formula; system; functional; remark; base-10 logarithm of the per-site net rate in s⁻¹ at 150 °C, assuming no competing reactions; base-10 logarithm of the per-site net rate in s⁻¹ at 250 °C, assuming no competing reactions; base-10 logarithm of the per-site net rate in s⁻¹ at 350 °C, assuming no competing reactions
bare Ru(0001); "reaction Ru(C6H6)(chd) → Ru(chd)* + C6H6* (Ru(C6H6)(chd) = (benzene)(1,3-cyclohexadiene)ruthenium) at a full inhibitor layer of (dimethylamino)trimethylsilane (bound by SiMe3(NMe2) → SiC5H14N* + ½ H2; 1.9 per nm²), 1.57 nm² cell, gas at 10 Pa"; transition-state theory on r2SCAN+rVV10; "not checked against measurements; from a constrained structure, not a true saddle; the inhibitors move aside, over an unknown barrier; the product can fall back, so it assumes a further step that takes 1 s; the top may be a constrained point on the way into the layer; with estimated vibrations"; -0.2; -2.7; -4.6
model SiOCH: methylated a-SiO2, 2.8 Si-CH3 nm⁻², 1.4 OH nm⁻²; "reaction O-[C3H9Si]* + AlCl3 → O-AlCl2* + [C3H9Si]Cl at a full inhibitor layer of (dimethylamino)trimethylsilane (bound by SiMe3(NMe2) + H* → SiC3H9* + C2H7N; 0.7 per nm²), A = 1.45 nm², P = 10 Pa"; transition-state theory on ωB97M-V//r2SCAN+rVV10; "not checked against measurements; one patch of a glass that a learned potential made; the slab may have a lower form; with estimated vibrations"; -3.1; -2.1; -1.9
a-Si3N4 slab terminated by NH2 (4.3 nm⁻²) and NH (4.3 nm⁻²); "reaction [C11H19O2]* + Ru(EtCp)2 → EtCp* + [C11H19O2]Ru(EtCp) (Ru(EtCp)2 = bis(ethylcyclopentadienyl)ruthenium) at a full inhibitor layer of 2,2,6,6-tetramethyl-3,5-heptanedione (enol) (bound by Hthd + NH2* → C11H19O2* + NH3; 1.7 per nm²), A = 1.16 nm², P = 10 Pa"; transition-state theory on optB88-vdW//r2SCAN+rVV10; "not checked against measurements; from a constrained structure, not a true saddle; its edge-sharing tetrahedra may be unusually reactive; one patch of a glass that a learned potential made; the final products' energy is unknown; the slab has a lower form; with estimated vibrations"; -113.6; -92.2; -77.6
amorphous Al2O3 surface bearing 7.2 OH groups per nm²; "reaction [C2H3O2]* + Mo(C6H6)2 → [C2H3O2]Mo(C6H6)* + C6H6 at a full inhibitor layer of acetic acid (bound by AcOH + OH* → C2H3O2* + H2O; 5.4 per nm²), A = 1.11 nm², P = 10 Pa"; transition-state theory on optB88-vdW//r2SCAN+rVV10; "not checked against measurements; a structure isn't fully relaxed; from a constrained structure, not a true saddle; one patch of a glass that a learned potential made; the reference layer relaxed to a lower form; the slab has a lower form; with estimated vibrations"; -9.6; -7.2; -5.8
amorphous HfO2 surface bearing 6.7 OH groups per nm²; "reaction O-H* + Ru(tmm)(CO)3 → O-Ru(CO)3(tmm·H)* (Ru(tmm)(CO)3 = tricarbonyl(trimethylenemethane)ruthenium) at a full inhibitor layer of aniline (bound by aniline + OH* → C6H6N* + H2O; 4.2 per nm²), less one molecule per cell,, A = 1.19 nm², P = 10 Pa"; transition-state theory on r2SCAN+rVV10; "not checked against measurements; one patch of a glass that a learned potential made; the product can fall back, so it assumes a further step that takes 1 s; with estimated vibrations"; -31.3; -26.5; -24.5
W (110), bare; "reaction SiH2(NEt2)2 → SiH(NEt2)2* + H* (SiH2(NEt2)2 = bis(diethylamino)silane) at a full inhibitor layer of aniline (bound by aniline → C6H6N* + ½ H2; 2.0 per nm²), A = 1.48 nm², P = 10 Pa"; transition-state theory on optB88-vdW//r2SCAN+rVV10; "not checked against measurements; assumes that the H is carried off; from a constrained structure, not a true saddle; with estimated vibrations"; 4.3; 4.2; 4.2